Calculated properties

compound; case; functional; remark; quadrupole coupling C_Q of ¹⁷O [MHz]
amorphous form of InGaZnO4; O atom (bonded to 2 Ga and 1 Zn at 1.86 to 2.05 Å), non-defective cell, melt-quench realization 1; r²SCAN with semicore states; "such values missed their lab check; a learned potential made the glass"; 5.29